Calculated properties

crystal	symmetry	case	functional	remark	result
monoclinic hafnium(IV) oxide	P21/c	yttrium substituting for hafnium (YHf), charge 0, spin 1/2, about C1 symmetry, nucleus: O with 3 Hf at 2.05 to 2.16 Å, 2.62 Å from the atom with the most spin	HSE	a lower, rearranged state exists	¹⁷O A_iso -14.8 MHz; ¹⁷O dipolar hyperfine coupling T (A∥ = a_iso + 2T) -14.6 MHz; ¹⁷O quadrupole coupling constant -1.28 MHz; nuclear quadrupole coupling asymmetry η 0.79; ∫(ρ↑ − ρ↓) dV over the atom's Voronoi cell 0.085 electrons; s-orbital spin population in the atom's PAW sphere 0.002 electrons
rutile SnO2	P42/mnm	interstitial O, charge +1, spin 1/2, about C1 symmetry, nucleus: O with 3 Sn at 2.05 to 2.10 Å, 2.67 Å from the atom with the most spin	DD-PBE0 on HSE06 geometries	-	¹⁷O A_iso -3.61 MHz; ¹⁷O dipolar hyperfine coupling T (A∥ = a_iso + 2T) -2.14 MHz; ¹⁷O quadrupole coupling constant 6.72 MHz; ∫(ρ↑ − ρ↓) dV over the atom's Voronoi cell 0.011 electrons
alpha-quartz silicon(IV) oxide	-	copper–nitrogen complex (Cu_i–N_O), charge +1, spin 1/2, about C1 symmetry, nucleus: O with 2 Si at 1.64 to 1.67 Å and 1 Cu at 2.20 Å, 2.2 Å from the atom with the most spin	DD-PBE0 on HSE06 geometries	-	¹⁷O A_iso -22.3 MHz; ¹⁷O dipolar hyperfine coupling T (A∥ = a_iso + 2T) -3.97 MHz; ∫(ρ↑ − ρ↓) dV over the atom's Voronoi cell 0.018 electrons
c-diindium trioxide	-	oxygen–oxygen complex (O_i–O_i), charge +1, spin 1/2, about C1 symmetry, nucleus: O with 1 O at 1.46 Å and 2 In at 2.08 to 2.24 Å, part of the defect, 2.64 Å from the atom with the most spin	r²SCAN on HSE06 geometries	in a test radical the isotropic part was over 25% off the all-electron value	¹⁷O A_iso -5.18 MHz; ¹⁷O dipolar hyperfine coupling T (A∥ = a_iso + 2T) -10.6 MHz